Relaxed structures from a DFT study of the reaction O-TiCl3* + H2O → O-TiCl2(OH)* + HCl (co-reactant's ligand exchange; following O-H* + TiCl4 → O-TiCl3* + HCl; the grafted Ti is bonded to two O of the surface) on hydroxylated monoclinic HfO2(-111), with 2.3 terminal OH and 2.3 bridging OH per nm²

They can include metastable forms, forms that only their symmetry keeps from distorting, and reference structures, such as a clean host or a free molecule. Many lattices were held, and may come from another functional. Learned potentials proposed many of the starting structures, and made any amorphous part.

A slab (3 Cl, 13 H, 36 Hf, 79 O and 1 Ti atoms), relaxed in r2SCAN+rVV10 with the first 45 atoms held:
132
Lattice="11.8704 0 0 -4.9449 11.0328 0 0 0 27.5" pbc="T T F"
H 5.751 0.775 6.004
H 0.148 4.439 6
H 6.411 8.122 6.001
O 6.536 0.742 6.556
O 0.933 4.409 6.553
O 7.196 8.091 6.554
H 7.313 2.317 6.789
H 1.708 5.995 6.787
H -3.897 9.674 6.787
O 7.827 3.063 7.194
O 2.221 6.74 7.193
O -3.384 10.418 7.194
O 10.59 0.437 7.717
O 4.985 4.115 7.717
O -0.62 7.793 7.717
O 4.18 0.523 7.891
O -1.425 4.201 7.891
O 4.84 7.878 7.891
O 1.743 1.992 8.309
Hf 9.5 2.307 8.263
O 8.008 5.67 8.308
Hf 3.895 5.984 8.263
O 2.403 9.348 8.307
Hf -1.71 9.662 8.263
Hf 6.26 0.164 8.485
O 8.253 0.694 8.528
Hf 3.756 2.563 8.468
Hf 0.655 3.841 8.484
O 2.648 4.372 8.528
Hf -1.849 6.241 8.467
Hf 6.92 7.519 8.484
O -2.957 8.05 8.527
Hf 4.416 9.918 8.467
Hf 0.508 0.409 8.787
Hf 6.774 4.087 8.787
Hf 1.168 7.764 8.787
O 5.817 2.116 9.188
O 0.213 5.793 9.187
O 6.478 9.47 9.187
O -0.556 2.245 9.378
O 5.71 5.923 9.378
O 0.104 9.6 9.378
O 8.502 3.201 9.728
O 2.897 6.879 9.728
O -2.708 10.556 9.728
O 3.698 2.756 10.428
O -1.906 6.458 10.44
O 4.362 10.122 10.43
O 6.602 0.144 10.784
O 1.005 3.826 10.778
O 7.286 7.513 10.797
O 0.208 0.292 10.94
O 6.477 3.984 10.936
O 0.861 7.66 10.941
Hf 5.494 1.978 11.286
Hf -0.124 5.665 11.305
Hf 6.154 9.332 11.288
Hf -0.267 2.279 11.534
Hf 6.001 5.968 11.538
O 4.224 0.412 11.626
O -1.386 4.086 11.583
O 4.883 7.771 11.585
Hf 0.38 9.635 11.582
O 9.629 1.675 11.678
Hf 8.514 3.492 11.748
O 4.026 5.37 11.671
Hf 2.902 7.181 11.745
O -1.594 9.033 11.685
Hf -2.69 10.847 11.752
Hf 8.356 0.117 11.97
Hf 2.756 3.809 11.956
Hf -2.829 7.457 12.02
O 1.778 1.785 12.344
O 2.407 9.164 12.348
O 8.038 5.476 12.359
O 7.233 1.945 12.489
O 1.634 5.637 12.486
O -3.975 9.312 12.532
O 4.555 3.022 12.814
O 5.184 10.317 12.839
O -1.069 6.644 12.875
O -0.267 2.585 13.549
O 6.015 6.281 13.569
O 0.312 9.856 13.635
O 8.809 3.499 13.892
O 3.227 7.206 13.894
O 2.426 3.689 14.028
O -2.361 10.859 13.971
O -3.144 7.365 14.143
O 3.085 11.024 14.064
Hf 1.472 1.715 14.478
Hf 7.742 5.35 14.488
Hf 2.113 9.035 14.481
O 5.594 1.411 14.731
Hf -3.659 9.348 14.746
O 0.203 0.143 14.833
Hf 7.602 1.931 14.783
Hf 4.493 3.263 14.768
O 0 5.047 14.761
Hf 1.997 5.608 14.773
O 6.272 8.779 14.833
Hf 5.126 10.578 14.797
O 6.515 3.767 14.937
Hf -1.085 6.804 14.908
O 0.916 7.431 14.906
Hf -1.262 3.446 15.039
Hf 5.001 7.163 15.036
Hf -0.57 10.932 15.148
O 9.662 1.562 15.395
O 4.066 5.266 15.369
O 3.267 1.761 15.494
O 9.504 5.256 15.547
O 3.918 9.01 15.549
O -1.644 8.858 15.625
O 1.167 10.067 16.049
O 0.429 2.695 16.074
O 6.654 6.317 16.057
H 0.953 3.45 16.474
H 1.663 10.782 16.522
O 7.307 1.384 16.719
O 1.753 4.928 16.676
O -3.734 9.452 16.822
H 7.095 6.581 16.891
H 2.53 4.889 17.24
H 8.075 1.395 17.299
Cl -0.611 7.009 17.54
Ti -2.268 8.833 17.482
Cl -1.147 10.936 17.741
Cl 8.215 7.128 18.536
O -1.892 9.011 19.624
H -0.985 9.244 19.859
H -2.11 8.147 20.007

A slab (3 Cl, 13 H, 36 Hf, 79 O and 1 Ti atoms), relaxed in r2SCAN+rVV10 with the first 45 atoms held:
132
Lattice="11.8704 0 0 -4.9449 11.0328 0 0 0 27.5" pbc="T T F"
H 5.751 0.775 6.004
H 0.148 4.439 6
H 6.411 8.122 6.001
O 6.536 0.742 6.556
O 0.933 4.409 6.553
O 7.196 8.091 6.554
H 7.313 2.317 6.789
H 1.708 5.995 6.787
H -3.897 9.674 6.787
O 7.827 3.063 7.194
O 2.221 6.74 7.193
O -3.384 10.418 7.194
O 10.59 0.437 7.717
O 4.985 4.115 7.717
O -0.62 7.793 7.717
O 4.18 0.523 7.891
O -1.425 4.201 7.891
O 4.84 7.878 7.891
O 1.743 1.992 8.309
Hf 9.5 2.307 8.263
O 8.008 5.67 8.308
Hf 3.895 5.984 8.263
O 2.403 9.348 8.307
Hf -1.71 9.662 8.263
Hf 6.26 0.164 8.485
O 8.253 0.694 8.528
Hf 3.756 2.563 8.468
Hf 0.655 3.841 8.484
O 2.648 4.372 8.528
Hf -1.849 6.241 8.467
Hf 6.92 7.519 8.484
O -2.957 8.05 8.527
Hf 4.416 9.918 8.467
Hf 0.508 0.409 8.787
Hf 6.774 4.087 8.787
Hf 1.168 7.764 8.787
O 5.817 2.116 9.188
O 0.213 5.793 9.187
O 6.478 9.47 9.187
O -0.556 2.245 9.378
O 5.71 5.923 9.378
O 0.104 9.6 9.378
O 8.502 3.201 9.728
O 2.897 6.879 9.728
O -2.708 10.556 9.728
O 3.697 2.758 10.43
O -1.906 6.452 10.439
O 4.36 10.119 10.432
O 6.603 0.142 10.782
O 1.005 3.824 10.78
O 7.284 7.513 10.798
O 0.209 0.291 10.94
O 6.477 3.984 10.938
O 0.862 7.659 10.94
Hf 5.493 1.979 11.288
Hf -0.118 5.659 11.3
Hf 6.15 9.333 11.289
Hf -0.27 2.276 11.533
Hf 6 5.967 11.544
O 4.224 0.412 11.627
O -1.384 4.086 11.598
O 4.882 7.772 11.596
Hf 0.384 9.633 11.575
O 9.625 1.676 11.666
O 4.024 5.37 11.674
O -1.593 9.033 11.685
Hf 8.511 3.492 11.751
Hf 2.903 7.18 11.75
Hf -2.689 10.848 11.75
Hf 8.355 0.118 11.972
Hf 2.756 3.808 11.963
Hf -2.829 7.453 12.012
O 1.778 1.785 12.347
O 8.036 5.479 12.365
O 2.41 9.16 12.354
O 7.231 1.941 12.487
O 1.634 5.637 12.489
O -3.975 9.307 12.53
O 4.554 3.024 12.819
O 5.195 10.344 12.838
O -1.059 6.651 12.863
O -0.277 2.544 13.554
O 6.003 6.271 13.575
O 0.327 9.866 13.624
O 8.798 3.482 13.888
O 3.211 7.206 13.91
O 2.419 3.682 14.039
O -2.379 10.857 13.961
O -3.124 7.365 14.139
O 3.083 11.018 14.068
Hf 1.469 1.705 14.484
Hf 7.726 5.346 14.504
Hf 2.112 9.033 14.495
O 5.595 1.413 14.72
O -0.004 5.04 14.739
Hf -3.672 9.323 14.728
Hf 7.598 1.925 14.788
Hf 4.491 3.261 14.776
Hf 1.997 5.606 14.786
O 6.258 8.775 14.77
Hf 5.124 10.574 14.801
O 0.218 0.119 14.915
Hf -1.085 6.788 14.882
Hf -1.27 3.432 15.032
O 6.512 3.76 14.96
O 0.904 7.431 14.964
Hf 5.006 7.156 15.056
Hf -0.568 10.93 15.121
O 9.66 1.558 15.403
O 4.056 5.259 15.375
O 3.266 1.748 15.496
O 9.507 5.235 15.517
O -1.563 8.921 15.579
O 3.92 9.015 15.553
O 6.679 6.343 16.035
O 0.427 2.699 16.072
O 1.143 10.074 16.061
H 0.944 3.456 16.476
H 1.646 10.797 16.522
O 7.296 1.356 16.715
O 1.72 4.954 16.689
O -3.755 9.126 16.811
H 6.849 6.426 17.021
H 8.052 1.357 17.31
H 2.476 4.935 17.282
Ti -2.173 8.919 17.407
Cl -0.957 6.895 17.585
Cl -1.236 10.966 17.81
Cl 6.779 6.81 18.954
H 8.102 7.874 19.174
O -2.854 8.47 19.252
H -2.302 8.007 19.893

A slab (3 Cl, 13 H, 36 Hf, 79 O and 1 Ti atoms), relaxed in r2SCAN+rVV10 with the first 45 atoms held:
132
Lattice="11.8704 0 0 -4.9449 11.0328 0 0 0 27.5" pbc="T T F"
H 5.751 0.775 6.004
H 0.148 4.439 6
H 6.411 8.122 6.001
O 6.536 0.742 6.556
O 0.933 4.409 6.553
O 7.196 8.091 6.554
H 7.313 2.317 6.789
H 1.708 5.995 6.787
H -3.897 9.674 6.787
O 7.827 3.063 7.194
O 2.221 6.74 7.193
O -3.384 10.418 7.194
O 10.59 0.437 7.717
O 4.985 4.115 7.717
O -0.62 7.793 7.717
O 4.18 0.523 7.891
O -1.425 4.201 7.891
O 4.84 7.878 7.891
O 1.743 1.992 8.309
Hf 9.5 2.307 8.263
O 8.008 5.67 8.308
Hf 3.895 5.984 8.263
O 2.403 9.348 8.307
Hf -1.71 9.662 8.263
Hf 6.26 0.164 8.485
O 8.253 0.694 8.528
Hf 3.756 2.563 8.468
Hf 0.655 3.841 8.484
O 2.648 4.372 8.528
Hf -1.849 6.241 8.467
Hf 6.92 7.519 8.484
O -2.957 8.05 8.527
Hf 4.416 9.918 8.467
Hf 0.508 0.409 8.787
Hf 6.774 4.087 8.787
Hf 1.168 7.764 8.787
O 5.817 2.116 9.188
O 0.213 5.793 9.187
O 6.478 9.47 9.187
O -0.556 2.245 9.378
O 5.71 5.923 9.378
O 0.104 9.6 9.378
O 8.502 3.201 9.728
O 2.897 6.879 9.728
O -2.708 10.556 9.728
O 3.693 2.761 10.428
O -1.902 6.453 10.439
O 4.363 10.116 10.431
O 6.602 0.145 10.777
O 1.008 3.827 10.786
O 7.283 7.512 10.806
O 0.209 0.287 10.939
O 6.473 3.987 10.941
O 0.862 7.658 10.942
Hf 5.492 1.977 11.28
Hf -0.118 5.66 11.297
Hf 6.154 9.332 11.291
Hf -0.27 2.275 11.532
O 4.219 0.408 11.613
O -1.38 4.083 11.594
Hf 5.993 5.97 11.578
O 4.882 7.773 11.597
Hf 0.384 9.637 11.573
O 9.63 1.678 11.663
Hf 8.509 3.492 11.745
O 4.015 5.372 11.685
Hf 2.908 7.189 11.747
O -1.591 9.023 11.692
Hf -2.69 10.835 11.752
Hf 8.357 0.125 11.962
Hf 2.754 3.804 11.967
Hf -2.834 7.448 12.013
O 1.773 1.773 12.342
O 2.413 9.17 12.34
O 8.045 5.476 12.355
O 7.229 1.949 12.477
O 1.634 5.649 12.5
O -3.98 9.301 12.547
O 4.54 3.006 12.807
O 5.207 10.348 12.835
O -1.065 6.615 12.873
O -0.272 2.551 13.563
O 6.003 6.254 13.604
O 0.332 9.888 13.615
O 8.809 3.478 13.88
O 3.227 7.247 13.929
O 8.036 0.014 14.045
O 2.376 3.666 14.042
O -2.382 10.846 13.96
O -3.128 7.361 14.135
Hf 1.481 1.685 14.468
Hf 7.717 5.341 14.477
Hf 2.109 9.065 14.477
O 5.605 1.395 14.738
Hf 2.029 5.631 14.741
Hf 7.598 1.927 14.794
Hf 4.498 3.24 14.757
O 6.251 8.767 14.829
Hf -3.663 9.299 14.757
Hf 5.137 10.598 14.794
O 0.036 5.05 14.872
Hf -1.082 6.814 14.88
O 0.897 7.456 14.892
O 0.239 0.101 14.959
Hf -1.274 3.446 15.028
O 6.521 3.756 14.963
Hf -0.584 10.915 15.137
O 4.07 5.195 15.226
Hf 4.968 7.179 15.152
O 9.671 1.577 15.417
O 3.259 1.745 15.478
O 9.507 5.243 15.496
O 3.907 9.111 15.547
O -1.558 8.916 15.59
O 0.42 2.651 16.098
O 6.721 6.327 16.075
O 1.146 10.062 16.07
H 1.647 10.794 16.52
H 0.955 3.277 16.608
O 7.318 1.341 16.72
H 7.179 6.872 16.729
O 2.029 5.532 16.8
O -3.76 8.871 16.828
H 3.298 6.34 17.184
O 4.086 7.004 17.18
H 8.087 1.342 17.297
H 1.24 5.849 17.259
H 3.734 7.855 17.471
Ti -2.175 8.857 17.501
Cl -0.933 6.835 17.58
Cl -1.305 10.995 17.714
Cl -2.601 8.666 19.699

A slab (3 Cl, 13 H, 36 Hf, 79 O and 1 Ti atoms), relaxed in r2SCAN+rVV10 with the first 45 atoms held:
132
Lattice="11.8704 0 0 -4.9449 11.0328 0 0 0 27.5" pbc="T T F"
H 5.751 0.775 6.004
H 0.148 4.439 6
H 6.411 8.122 6.001
O 6.536 0.742 6.556
O 0.933 4.409 6.553
O 7.196 8.091 6.554
H 7.313 2.317 6.789
H 1.708 5.995 6.787
H -3.897 9.674 6.787
O 7.827 3.063 7.194
O 2.221 6.74 7.193
O -3.384 10.418 7.194
O 10.59 0.437 7.717
O 4.985 4.115 7.717
O -0.62 7.793 7.717
O 4.18 0.523 7.891
O -1.425 4.201 7.891
O 4.84 7.878 7.891
O 1.743 1.992 8.309
Hf 9.5 2.307 8.263
O 8.008 5.67 8.308
Hf 3.895 5.984 8.263
O 2.403 9.348 8.307
Hf -1.71 9.662 8.263
Hf 6.26 0.164 8.485
O 8.253 0.694 8.528
Hf 3.756 2.563 8.468
Hf 0.655 3.841 8.484
O 2.648 4.372 8.528
Hf -1.849 6.241 8.467
Hf 6.92 7.519 8.484
O -2.957 8.05 8.527
Hf 4.416 9.918 8.467
Hf 0.508 0.409 8.787
Hf 6.774 4.087 8.787
Hf 1.168 7.764 8.787
O 5.817 2.116 9.188
O 0.213 5.793 9.187
O 6.478 9.47 9.187
O -0.556 2.245 9.378
O 5.71 5.923 9.378
O 0.104 9.6 9.378
O 8.502 3.201 9.728
O 2.897 6.879 9.728
O -2.708 10.556 9.728
O 3.695 2.764 10.434
O -1.903 6.451 10.438
O 4.364 10.125 10.433
O 6.601 0.148 10.79
O 1.013 3.825 10.791
O 7.284 7.516 10.792
O 0.208 0.289 10.942
O 6.476 3.984 10.94
O 0.863 7.657 10.942
Hf 5.475 1.99 11.311
Hf -0.112 5.657 11.302
Hf 6.152 9.333 11.29
Hf -0.266 2.28 11.531
Hf 5.998 5.967 11.535
O 4.217 0.408 11.625
O -1.381 4.086 11.595
O 4.879 7.776 11.584
Hf 0.384 9.638 11.571
O 9.625 1.675 11.66
Hf 8.514 3.49 11.741
O 4.026 5.371 11.683
Hf 2.9 7.179 11.743
O -1.595 9.031 11.68
Hf -2.694 10.843 11.754
Hf 8.355 0.118 11.971
Hf 2.776 3.796 11.995
Hf -2.827 7.456 12.005
O 2.415 9.166 12.342
O 1.767 1.784 12.353
O 8.042 5.48 12.351
O 7.236 1.943 12.492
O 1.636 5.635 12.501
O -3.983 9.298 12.543
O 4.541 2.994 12.856
O -1.061 6.65 12.865
O 5.2 10.342 12.851
O -0.3 2.528 13.559
O 6.014 6.301 13.555
O 0.335 9.864 13.62
O 8.814 3.486 13.873
O 3.201 7.229 13.893
O -2.394 10.84 13.941
O 2.412 3.684 14.072
O -3.129 7.361 14.138
O 3.081 11.025 14.077
Hf 1.452 1.693 14.48
Hf 7.73 5.354 14.467
Hf 2.112 9.038 14.478
Hf 7.592 1.949 14.746
Hf -3.652 9.309 14.749
O 5.606 1.404 14.756
O -0.013 5.047 14.754
Hf 1.988 5.615 14.781
O 6.265 8.775 14.809
Hf 5.131 10.577 14.811
Hf 4.477 3.272 14.888
O 6.508 3.798 14.853
Hf -1.091 6.807 14.883
O 0.23 0.1 14.987
Hf -1.275 3.439 15.036
Hf 4.988 7.169 15.021
O 0.902 7.437 14.96
Hf -0.593 10.922 15.114
O 9.627 1.557 15.422
O 4.053 5.31 15.358
O 3.226 1.704 15.463
O 9.493 5.242 15.51
O -1.563 8.946 15.583
O 3.917 9.023 15.555
O 0.415 2.701 16.076
O 6.664 6.352 16.081
O 1.147 10.052 16.062
H 0.938 3.456 16.473
H 7.173 7.002 16.595
H 1.623 10.683 16.626
O 1.744 4.947 16.688
O 7.252 1.722 16.78
O -3.758 8.802 16.81
H 5.93 2.578 17.117
O 5.024 3.032 17.075
H 2.52 4.93 17.257
H 8.016 1.769 17.362
H 4.415 2.426 17.518
Ti -2.174 8.83 17.496
Cl -0.955 6.851 17.57
Cl -1.232 10.982 17.719
Cl -2.607 8.749 19.698

A slab (3 Cl, 13 H, 36 Hf, 79 O and 1 Ti atoms), relaxed in r2SCAN+rVV10 with the first 45 atoms held:
132
Lattice="11.8704 0 0 -4.9449 11.0328 0 0 0 27.5" pbc="T T F"
H 5.751 0.775 6.004
H 0.148 4.439 6
H 6.411 8.122 6.001
O 6.536 0.742 6.556
O 0.933 4.409 6.553
O 7.196 8.091 6.554
H 7.313 2.317 6.789
H 1.708 5.995 6.787
H -3.897 9.674 6.787
O 7.827 3.063 7.194
O 2.221 6.74 7.193
O -3.384 10.418 7.194
O 10.59 0.437 7.717
O 4.985 4.115 7.717
O -0.62 7.793 7.717
O 4.18 0.523 7.891
O -1.425 4.201 7.891
O 4.84 7.878 7.891
O 1.743 1.992 8.309
Hf 9.5 2.307 8.263
O 8.008 5.67 8.308
Hf 3.895 5.984 8.263
O 2.403 9.348 8.307
Hf -1.71 9.662 8.263
Hf 6.26 0.164 8.485
O 8.253 0.694 8.528
Hf 3.756 2.563 8.468
Hf 0.655 3.841 8.484
O 2.648 4.372 8.528
Hf -1.849 6.241 8.467
Hf 6.92 7.519 8.484
O -2.957 8.05 8.527
Hf 4.416 9.918 8.467
Hf 0.508 0.409 8.787
Hf 6.774 4.087 8.787
Hf 1.168 7.764 8.787
O 5.817 2.116 9.188
O 0.213 5.793 9.187
O 6.478 9.47 9.187
O -0.556 2.245 9.378
O 5.71 5.923 9.378
O 0.104 9.6 9.378
O 8.502 3.201 9.728
O 2.897 6.879 9.728
O -2.708 10.556 9.728
O 3.695 2.77 10.436
O -1.903 6.449 10.437
O 4.364 10.126 10.433
O 6.6 0.149 10.789
O 1.015 3.823 10.793
O 7.284 7.516 10.79
O 0.21 0.289 10.942
O 6.475 3.984 10.941
O 0.863 7.658 10.942
Hf 5.473 1.992 11.312
Hf -0.109 5.655 11.3
Hf 6.151 9.333 11.29
Hf -0.265 2.279 11.532
Hf 5.997 5.968 11.535
O 4.217 0.407 11.623
O -1.379 4.085 11.595
O 4.877 7.776 11.581
Hf 0.385 9.639 11.571
O 9.626 1.674 11.659
Hf 8.515 3.49 11.739
O 4.027 5.372 11.69
Hf 2.899 7.179 11.745
O -1.595 9.03 11.678
Hf -2.692 10.841 11.752
Hf 8.356 0.117 11.969
Hf 2.775 3.798 12.005
Hf -2.829 7.455 12.001
O 8.044 5.479 12.349
O 2.414 9.168 12.342
O 1.772 1.782 12.354
O 7.237 1.943 12.491
O 1.636 5.637 12.5
O -3.983 9.298 12.542
O 4.535 2.99 12.859
O -1.062 6.649 12.859
O 5.201 10.342 12.851
O -0.296 2.521 13.562
O 6.026 6.319 13.552
O 0.334 9.863 13.621
O 8.823 3.485 13.869
O 3.199 7.241 13.898
O -2.391 10.835 13.942
O 2.397 3.68 14.091
O -3.126 7.364 14.135
O 3.084 11.024 14.076
Hf 1.462 1.687 14.474
Hf 7.73 5.354 14.464
Hf 2.112 9.041 14.479
Hf 7.596 1.946 14.743
Hf -3.653 9.309 14.749
O 5.612 1.397 14.754
O 6.519 3.79 14.84
O -0.016 5.046 14.756
Hf 2.001 5.623 14.794
O 6.267 8.775 14.812
Hf 5.133 10.576 14.812
Hf 4.482 3.27 14.893
Hf -1.091 6.807 14.869
O 0.233 0.102 14.988
Hf -1.275 3.442 15.027
Hf 4.988 7.166 15.024
O 0.896 7.439 14.952
Hf -0.588 10.923 15.118
O 4.074 5.291 15.29
O 9.633 1.56 15.423
O 3.231 1.699 15.464
O 9.491 5.244 15.508
O -1.561 8.935 15.592
O 3.92 9.026 15.556
O 0.426 2.705 16.086
O 6.663 6.345 16.079
O 1.146 10.052 16.069
H 0.969 3.424 16.481
H 7.167 6.98 16.614
H 1.627 10.697 16.614
O 1.845 5.155 16.744
O 7.254 1.683 16.774
O -3.76 8.828 16.819
H 5.938 2.546 17.118
O 5.073 3.069 17.059
H 1.131 5.499 17.29
H 8.02 1.73 17.355
Ti -2.176 8.842 17.495
H 4.428 2.615 17.615
Cl -0.961 6.828 17.577
Cl -1.254 10.986 17.72
Cl -2.591 8.713 19.699

A slab (3 Cl, 13 H, 36 Hf, 79 O and 1 Ti atoms), relaxed in r2SCAN+rVV10 with the first 45 atoms held:
132
Lattice="11.8704 0 0 -4.9449 11.0328 0 0 0 27.5" pbc="T T F"
H 5.751 0.775 6.004
H 0.148 4.439 6
H 6.411 8.122 6.001
O 6.536 0.742 6.556
O 0.933 4.409 6.553
O 7.196 8.091 6.554
H 7.313 2.317 6.789
H 1.708 5.995 6.787
H -3.897 9.674 6.787
O 7.827 3.063 7.194
O 2.221 6.74 7.193
O -3.384 10.418 7.194
O 10.59 0.437 7.717
O 4.985 4.115 7.717
O -0.62 7.793 7.717
O 4.18 0.523 7.891
O -1.425 4.201 7.891
O 4.84 7.878 7.891
O 1.743 1.992 8.309
Hf 9.5 2.307 8.263
O 8.008 5.67 8.308
Hf 3.895 5.984 8.263
O 2.403 9.348 8.307
Hf -1.71 9.662 8.263
Hf 6.26 0.164 8.485
O 8.253 0.694 8.528
Hf 3.756 2.563 8.468
Hf 0.655 3.841 8.484
O 2.648 4.372 8.528
Hf -1.849 6.241 8.467
Hf 6.92 7.519 8.484
O -2.957 8.05 8.527
Hf 4.416 9.918 8.467
Hf 0.508 0.409 8.787
Hf 6.774 4.087 8.787
Hf 1.168 7.764 8.787
O 5.817 2.116 9.188
O 0.213 5.793 9.187
O 6.478 9.47 9.187
O -0.556 2.245 9.378
O 5.71 5.923 9.378
O 0.104 9.6 9.378
O 8.502 3.201 9.728
O 2.897 6.879 9.728
O -2.708 10.556 9.728
O 3.695 2.766 10.432
O -1.902 6.455 10.438
O 4.365 10.127 10.434
O 6.602 0.146 10.79
O 1.013 3.825 10.79
O 7.284 7.518 10.791
O 0.209 0.289 10.943
O 6.475 3.983 10.94
O 0.863 7.659 10.943
Hf 5.476 1.99 11.307
Hf -0.113 5.658 11.303
Hf 6.152 9.334 11.29
Hf -0.266 2.28 11.532
Hf 5.998 5.969 11.533
O 4.217 0.408 11.619
O -1.381 4.085 11.59
O 4.877 7.776 11.58
Hf 0.384 9.641 11.575
O 9.626 1.673 11.662
Hf 8.515 3.488 11.74
O 4.028 5.371 11.689
Hf 2.899 7.179 11.744
O -1.594 9.034 11.685
Hf -2.694 10.845 11.755
Hf 8.355 0.117 11.973
Hf 2.774 3.796 11.992
Hf -2.827 7.459 12.003
O 8.044 5.481 12.342
O 2.415 9.165 12.347
O 1.768 1.785 12.354
O 7.235 1.941 12.492
O 1.636 5.636 12.501
O -3.983 9.298 12.544
O 4.537 2.987 12.849
O -1.064 6.65 12.865
O 5.199 10.337 12.855
O -0.296 2.531 13.56
O 6.021 6.319 13.551
O 0.34 9.884 13.626
O 8.83 3.489 13.868
O 3.203 7.226 13.896
O -2.393 10.842 13.945
O 2.417 3.691 14.071
O -3.134 7.359 14.135
O 3.08 11.03 14.08
Hf 1.453 1.693 14.483
Hf 7.739 5.356 14.45
Hf 2.108 9.043 14.482
Hf 7.596 1.956 14.745
O 5.606 1.42 14.799
O 6.511 3.807 14.777
O -0.012 5.05 14.752
Hf 1.986 5.616 14.787
O 6.267 8.772 14.828
Hf -3.648 9.308 14.753
Hf 5.131 10.579 14.815
Hf 4.469 3.266 14.875
Hf -1.093 6.812 14.885
O 0.231 0.099 14.985
Hf -1.27 3.442 15.038
Hf 4.985 7.173 15.014
O 0.902 7.44 14.954
Hf -0.599 10.929 15.132
O 9.63 1.558 15.42
O 4.059 5.313 15.379
O 3.232 1.71 15.457
O 9.492 5.244 15.513
O -1.562 8.936 15.571
O 3.914 9.026 15.555
O 0.416 2.7 16.075
O 6.644 6.313 16.103
O 1.143 10.053 16.071
H 0.94 3.456 16.474
H 7.162 6.975 16.596
H 1.615 10.672 16.649
O 1.731 4.942 16.688
O 7.26 1.775 16.782
O -3.755 8.786 16.806
H 5.93 2.656 17.12
O 5.118 3.257 17.051
H 5.46 4.15 17.204
H 2.497 4.875 17.266
H 8.025 1.795 17.365
Ti -2.171 8.827 17.497
Cl -0.933 6.852 17.562
Cl -1.292 10.984 17.698
Cl -2.61 8.708 19.695

A slab (2 Cl, 12 H, 36 Hf, 79 O and 1 Ti atoms), relaxed in r2SCAN+rVV10 with the first 45 atoms held:
130
Lattice="11.8704 0 0 -4.9449 11.0328 0 0 0 27.5" pbc="T T F"
H 5.751 0.775 6.004
H 0.148 4.439 6
H 6.411 8.122 6.001
O 6.536 0.742 6.556
O 0.933 4.409 6.553
O 7.196 8.091 6.554
H 7.313 2.317 6.789
H 1.708 5.995 6.787
H -3.897 9.674 6.787
O 7.827 3.063 7.194
O 2.221 6.74 7.193
O -3.384 10.418 7.194
O 10.59 0.437 7.717
O 4.985 4.115 7.717
O -0.62 7.793 7.717
O 4.18 0.523 7.891
O -1.425 4.201 7.891
O 4.84 7.878 7.891
O 1.743 1.992 8.309
Hf 9.5 2.307 8.263
O 8.008 5.67 8.308
Hf 3.895 5.984 8.263
O 2.403 9.348 8.307
Hf -1.71 9.662 8.263
Hf 6.26 0.164 8.485
O 8.253 0.694 8.528
Hf 3.756 2.563 8.468
Hf 0.655 3.841 8.484
O 2.648 4.372 8.528
Hf -1.849 6.241 8.467
Hf 6.92 7.519 8.484
O -2.957 8.05 8.527
Hf 4.416 9.918 8.467
Hf 0.508 0.409 8.787
Hf 6.774 4.087 8.787
Hf 1.168 7.764 8.787
O 5.817 2.116 9.188
O 0.213 5.793 9.187
O 6.478 9.47 9.187
O -0.556 2.245 9.378
O 5.71 5.923 9.378
O 0.104 9.6 9.378
O 8.502 3.201 9.728
O 2.897 6.879 9.728
O -2.708 10.556 9.728
O 3.695 2.756 10.43
O -1.909 6.448 10.439
O 4.364 10.12 10.435
O 6.604 0.144 10.785
O 1.002 3.824 10.78
O 7.282 7.514 10.799
O 0.211 0.29 10.941
O 6.474 3.98 10.935
O 0.862 7.66 10.942
Hf 5.492 1.977 11.287
Hf -0.121 5.66 11.301
Hf 6.152 9.334 11.292
Hf -0.269 2.275 11.536
Hf 5.997 5.963 11.538
O 4.223 0.413 11.627
O -1.382 4.083 11.611
O 4.885 7.773 11.605
Hf 0.385 9.635 11.583
O 9.625 1.673 11.666
Hf 8.511 3.484 11.748
O 4.021 5.371 11.667
Hf 2.899 7.182 11.747
O -1.596 9.034 11.688
Hf -2.689 10.85 11.752
Hf 8.354 0.115 11.98
Hf 2.754 3.808 11.961
Hf -2.831 7.454 12.009
O 1.774 1.79 12.349
O 8.035 5.469 12.357
O 2.421 9.162 12.35
O 7.229 1.94 12.491
O 1.63 5.639 12.486
O -3.973 9.308 12.542
O 4.555 3.028 12.817
O 5.206 10.347 12.848
O -1.066 6.653 12.864
O -0.282 2.521 13.564
O 5.99 6.24 13.569
O 0.343 9.867 13.618
O 8.792 3.48 13.892
O 3.203 7.204 13.902
O 2.42 3.691 14.035
O -2.387 10.881 13.962
O -3.162 7.336 14.127
O 3.087 11.023 14.075
Hf 1.469 1.705 14.493
Hf 7.731 5.341 14.484
Hf 2.096 9.04 14.495
O 5.588 1.429 14.74
O -0.006 5.036 14.74
Hf -3.649 9.307 14.738
Hf 7.589 1.925 14.8
Hf 4.493 3.272 14.772
Hf 1.985 5.608 14.785
O 6.267 8.76 14.791
Hf 5.134 10.572 14.81
Hf -1.097 6.802 14.88
O 0.238 0.099 14.98
Hf -1.272 3.433 15.034
O 6.511 3.782 14.984
Hf 4.988 7.158 15.027
O 0.905 7.426 14.967
Hf -0.598 10.936 15.138
O 9.66 1.556 15.412
O 4.06 5.275 15.393
O 3.26 1.792 15.518
O 9.5 5.239 15.517
O -1.546 8.881 15.475
O 3.923 9.013 15.55
O 0.422 2.703 16.082
O 6.671 6.364 16.093
O 1.144 10.075 16.063
H 0.939 3.465 16.477
H 1.643 10.79 16.533
H 7.189 7.03 16.578
O 7.301 1.381 16.735
O 1.721 4.953 16.692
O -3.72 8.826 16.794
O -1.407 10.729 17.116
H 8.071 1.378 17.311
H 2.489 4.935 17.269
Ti -2.098 8.932 17.401
Cl -0.973 6.907 17.6
H 3.354 0.416 17.727
Cl -2.314 9.315 19.61
